Relaxed structures from a DFT study of Ruddlesden-Popper Ba4Hf3O10; (001) film at +2% biaxial strain

They can include metastable forms, forms that only their symmetry keeps from distorting, and reference structures, such as a clean host or a free molecule. Many lattices were held, and may come from another functional. Learned potentials proposed many of the starting structures, and made any amorphous part.

A crystal, started in the Ruddlesden–Popper n = 3 structure (Ba4Hf3O10), relaxed in PBEsol while clamped as a (001) film:
{"group": "I4/mmm", "cell": {"a": 4.241, "c": 29.606}, "sites": [["Ba", "4e", 0, 0, 0.0688], ["Ba", "4e", 0, 0, 0.2031], ["Hf", "2b", 0, 0, 0.5], ["Hf", "4e", 0, 0, 0.3598], ["O", "4c", 0, 0.5, 0], ["O", "4e", 0, 0, 0.2905], ["O", "4e", 0, 0, 0.4304], ["O", "8g", 0, 0.5, 0.1391]]}

A crystal, started in the Ruddlesden–Popper n = 3 structure (Ba4Hf3O10), relaxed in PBEsol while clamped as a (001) film:
{"group": "Cmce", "cell": {"a": 5.997, "b": 29.592, "c": 5.997}, "sites": [["Ba", "8f", 0, 0.0689, 0.5008], ["Ba", "8f", 0, 0.2032, 0.4945], ["Hf", "4a", 0, 0, 0], ["Hf", "8f", 0, 0.1401, 0.9997], ["O", "8e", 0.25, 0.0018, 0.25], ["O", "8e", 0.25, 0.1372, 0.25], ["O", "8e", 0.25, 0.141, 0.75], ["O", "8f", 0, 0.0696, 0.9857], ["O", "8f", 0, 0.2094, 0.0173]]}

A crystal, started in the Ruddlesden–Popper n = 3 structure (Ba4Hf3O10), relaxed in r2SCAN+rVV10 while clamped as a (001) film:
{"group": "I4/mmm", "cell": {"a": 4.245, "c": 29.726}, "sites": [["Ba", "4e", 0, 0, 0.0688], ["Ba", "4e", 0, 0, 0.2032], ["Hf", "2b", 0, 0, 0.5], ["Hf", "4e", 0, 0, 0.3603], ["O", "4c", 0, 0.5, 0], ["O", "4e", 0, 0, 0.2912], ["O", "4e", 0, 0, 0.4306], ["O", "8g", 0, 0.5, 0.1387]]}

A crystal, started in the Ruddlesden–Popper n = 3 structure (Ba4Hf3O10), relaxed in LDA while clamped as a (001) film:
{"group": "Cmce", "cell": {"a": 5.951, "b": 29.345, "c": 5.951}, "sites": [["Ba", "8f", 0, 0.0689, 0.5011], ["Ba", "8f", 0, 0.2032, 0.4937], ["Hf", "4a", 0, 0, 0], ["Hf", "8f", 0, 0.1402, 0.9996], ["O", "8e", 0.25, 0.0025, 0.25], ["O", "8e", 0.25, 0.1366, 0.25], ["O", "8e", 0.25, 0.1415, 0.75], ["O", "8f", 0, 0.0697, 0.981], ["O", "8f", 0, 0.2096, 0.0217]]}
